Simulation summary

Compound, Symmetry, Case, Method, Remark, Result
InGaZnO4 with an amorphous structure, -, "Ga atom (neighbours O at 1.83, 1.84 and 1.84 Å; H at 1.71 Å; nearest metal Ga at 3.06 Å; 1.71 Å from the defect) at an O vacancy holding two H (charge +2; as one H on metal and a hydroxyl; the missing O was bonded to 2 Ga and 1 Zn; nearest metals Ga at 1.8 Å, Ga at 1.9 Å, Zn at 2.5 Å, Zn at 3.9 Å and Ga at 3.9 Å)", r²SCAN, "not checked against measurements; a learned potential made the glass; without the cell's charged background, about 0.2 eV higher per unit of positive charge; with the core hole its sign may differ", initial-state Ga 1s core-level shift (CLS) from the mean Ga binding energy in the defect-free film 0.85 eV; initial-state Ga 1s core-level shift (CLS) from the same atom's binding energy in the pristine structure 0.74 eV
CH2C(O)O on Ir(111), -, -, rev-vdW-DF2, this method missed its lab check, "formation energy referenced to gas-phase CH4, H2O and H2 2.28 eV"
aqueous [TaO(C6H4NO2)(OH)2(H2O)], -, "distorted octahedral, singlet, ligand bound by 1 carboxyl O and 1 ring N; ligand, in any protonation state: picolinate", ωB97M-V/SMD//B3LYP-D4 with no outer waters, -, partial charge on Ta from IAO population analysis 1.87 e; intrinsic atomic orbital charge on the picolinate ligand -0.40 e; average IAO charge per hydroxide ligand -0.42 e; oxo ligand charge (IAO) -0.78 e; net charge of the inner-sphere water molecule in the intrinsic atomic orbital basis 0.14 e; maximum hydrogen IAO charge 0.436 e
pristine α-Al2O3(0001), -, "ordered monolayer of the phosphonic acid C8H19O3P (R-PO(OH)2 → RPO3H* + H*, R = octyl, H* on a surface anion)", rev-vdW-DF2, "this kind of calculation missed its lab check; at one density or more, protons moved, so the layer isn't quite the equation's product; at one density or more, includes a rearrangement of the surface", "coverage Γ of lowest E per molecule (tested at 2.56, 3.41 and 5.11) 2.56 molecules/nm²"
gaseous IrOBr4⁻, -, "triplet, anion of: tetrabromooxoiridium", ωB97M-V//ωB97X-D3(BJ), "the singlet is spin-contaminated, so the true gap is probably about twice this", Eel(S = 0) − Eel(S = 1) 0.31 eV
amorphous-phase AlN, -, "one N2 molecule, at the minimum-energy site of one simulation cell, centre 2.11 Å from the closest atom of the guest-free glass, closest contact N···Al = 1.90 Å", rev-vdW-DF2 on r²SCAN+rVV10 geometries, "not checked against measurements; a learned potential made the glass; for the intact gas, which may also react with the glass; the gas is partly an ion, which semilocal DFT favours", "dissolution energy (referenced to the free gas, negative if favorable) 2.40 eV"
gas-phase EI fragmentation pathway InH(NH3) + e⁻ → In(NH3) + H⁺ + 2e⁻, -, -, B2GP-PLYP-D3(BJ)//ωB97X-D3(BJ), not checked against measurements, thermochemical reaction threshold ΔE(0 K) 16.04 eV
OTi3, "P-31c, trigonal", DFT-r2SCAN optimised crystal structure, LAK, -, Sharvin conductance per unit area through the (0001) plane 0.272 ×10¹⁵ S/m²; Sharvin conductance per unit area through the (10-10) plane 0.163 ×10¹⁵ S/m²; Sharvin conductance per unit area through the (11-20) plane 0.167 ×10¹⁵ S/m²; Sharvin conductance per unit area through the (10-11) plane 0.196 ×10¹⁵ S/m²
amorphous SiO2 surface bearing 4.1 OH groups per nm², -, "reaction AlMe2(OiPr) → AlC4H10O* + CH3* (AlMe2(OiPr) = isopropoxodimethylaluminium), supercell area 1.45 nm², p_gas = 10 Pa", transition-state theory on r²SCAN+rVV10, this method missed its lab check on sticking probabilities; one patch of a glass that a learned potential made; the adsorbed and transition states count from slightly different forms of the surface; the slab has a lower form; with estimated vibrations, "log10(r_net / s⁻¹) per site at 150 °C, competing reactions neglected -30.6; log10(r_net / s⁻¹) per site at 250 °C, competing reactions neglected -22.4; log10(r_net / s⁻¹) per site at 350 °C, competing reactions neglected -18.6; log10(r_net / s⁻¹) per site at 450 °C, competing reactions neglected -16.5"
gas-phase EI fragmentation pathway SbOCl3 + e⁻ → SbCl3 + O⁺ + 2e⁻, -, -, ωB97M-V//ωB97X-D3(BJ), not checked against measurements, thermochemical reaction threshold ΔE(0 K) 15.96 eV
3R-moly disulfide, "R3m, rhombohedral", In(Mo) center, DD-RSH-CAM, -, "shortest In–S bond length, q = 0 2.56 Å; displacement of In from the lattice site in charge state 0 0.02 Å; shortest In–S bond length, q = -1 2.54 Å; displacement of In from the lattice site in charge state -1 0.03 Å; shortest In–S bond length, q = -2 2.54 Å; displacement of In from the lattice site in charge state -2 0.02 Å"
aluminium antimonide (AlSb), -, "Si(Al) center, q = +1", GGA-PBEsol, -, Si–Sb distance to the 4 nearest Sb neighbors 2.63 Å; spring constant along the Si–Sb axis for each of the 4 nearest Sb atoms 5.2 eV/Å²